Computed values

compound; symmetry; system; functional; remark; result
Sr3TaAl2O9; No. 164; Zn substitutional on Al (ZnAl), substitution level 1/6; PBEsol; -; electronic density of states near the Fermi level (within about 0.4 eV) 0.466 states/eV per atom
Na2Li2RuO4; No. 12; Mg substitutional on Li (MgLi), substitution level 1/6; r²SCANh; not the ground state; "calculated energy of the lowest unoccupied state relative to the highest occupied state 0.342 eV; total magnetic moment per cell 5 μ_B; maximum local spin moment 1.167 μ_B"